Calculations on PbSn2O6 (space group P-31m) with HSE yield a calculated VBM–CBM gap of 1.26 eV.

With GGA-PBE, we obtain for the (110) surface of Th2Zn (space group I4/mcm) a surface formation energy of 1.27 J m-2.

Calculations on Cu2ZnGeO4 (space group P2/m) (no spin) with HSE06+D3 yield an atomic volume of 10.8 Å3/atom.

With r2SCAN+rVV10, we obtain for the (0001) surface of ThNi2 (space group P6/mmm) (no spin) a surface formation energy of 1.89 J m-2.

With our DFT code (rVV10), we obtain for CAN-type SiGeO4 with 2 S bridges a bulk modulus B (isotropic strain) of 24.1 GPa, a refractive index n of 1.566 and an ε(0) of 4.26.

Calculations on 900 °C-grown Ge with 10^20.12/cm³ Ga doping with VASP (PBEsol with hybrid band edges) yield a log₁₀ of the free-hole density n_h in cm⁻³ of 20.12, an acceptor ionization energy of 0.00817 eV, a compensating charge density (log10 of the value in cm⁻³) of 13.68 and a μ − μ_sat of -0.394 eV.

Calculations on IrSe2 (space group C2/m) with r²SCAN yield a density of 9.93 g/cc, an energy relative to competing phases of 25 meV/atom, a cohesive energy of 4.45 eV atom⁻¹ and a density of states at the Fermi level of 0.22 per eV per atom.

Calculations on NaNiSi (space group P4/nmm) with r2SCAN+rVV10 yield an E_form of -0.22 eV atom⁻¹.

Calculations on HfO2: polar orthorhombic HfO2 with 1 Sr and 2 H added, and 1 Hf and 1 O removed, in charge state +1, structure 6f47f4 with our DFT code (PBEsol) yield an energy relative to the starting structure of -0.08 eV.

With r²SCAN, we obtain for the (0001) surface of Hf2Pt5Au (space group P-62m) a surface formation energy of 1.65 J m-2.

With r2SCAN+rVV10, against HSE06's band edges, we obtain for substitutional As on the Se site in Cs3TaSe4 (space group Pnma) a donor CTL below the CB minimum of 2.78 eV, an acceptor energy level E_A measured from the top of the valence band of 1.51 eV and a depth of the deepest CTL from the closest band edge of 1.51 eV.

With GGA-PBE, we obtain for the (111) surface of NiCuBe2 (space group Fm-3m) (no spin) a surface formation energy of 2.12 J m-2.

Calculations on BaMg2Ge2 (space group I4/mmm) with r²SCAN yield a density of 4.45 g/cc, an energy relative to competing phases of -13 meV/atom, a cohesive energy of 3.20 eV atom⁻¹ and a density of states at the Fermi level of 0.17 per eV per atom.

Calculations on ScAlCO (space group R-3m) with r2SCANh yield a magnetization M of 0.00 μ_B/atom.

With VASP (PBEsol with hybrid band edges), we obtain for 1200 °C-grown Si with 10^20.11/cm³ Ga doping a log₁₀ of the free-hole density n_h in cm⁻³ of 20.11, a compensating charge density (log10 of the value in cm⁻³) of 16.72, a log10 concentration at the solubility limit (at./cm³) of 20.04 and a μ − μ_sat of 0.0396 eV.

Calculations on GaP–20% GaAs solid solution with 10^19.3 cm⁻³ Zn doping, grown at 1000 °C (anion share 0.48) with HSE (33% exact exchange) defect energies in mass action yield a log₁₀ of the free-hole density n_h in cm⁻³ of 19.29 and a μ − μ_sat of -0.171 eV.

With GGA-PBE, we obtain for the (111) surface of rock-salt ZrO (space group Fm-3m) a workfunction of 4.04 eV.

With r2SCAN+D4, we obtain for AuOF (space group P21/c) an interlayer sliding barrier of 12.06 meV/Å^2 and an energy barrier for interlayer sliding at the more resistant gap if two exist of 12.06 meV/Å^2.

With r²SCAN, we obtain for ErCu2Ga2 (space group I4/mmm) a density of 8.69 g/cc, an energy relative to competing phases of 19 meV/atom and a density of states at the Fermi level of 0.45 per eV per atom.

With r2SCAN+rVV10, we obtain for GaOBr (space group Pca21) a density of 4.35 g/cc, an energy relative to competing phases of 5 meV/atom and a cohesive energy of 4.05 eV atom⁻¹.

Calculations on a (001)-oriented CaLa2S3F2 surface (space group I4/mmm) with r²SCAN yield a surface formation energy of 0.40 J m-2.

With VASP (PBE), we obtain for tantalum in copper at 410°C a solute relaxation volume Ω_rel of 8.42 Å³, an attempt frequency ν_0 of 3.97 THz, a diffusion activation energy Q_solute of 1.75 eV and a log₁₀ D_solute (cm²/s) of -15.02.

Calculations on La2Rh3Ga (space group R-3m) with r2SCAN+rVV10 yield an E_form of -0.87 eV atom⁻¹.

Calculations on V3Zn2Ga2Al5 (space group I4/mmm) with r²SCAN yield a density of 5.35 g/cc, an energy relative to competing phases of 34 meV/atom, a cohesive energy of 3.62 eV atom⁻¹ and a density of states at the Fermi level of 0.27 per eV per atom.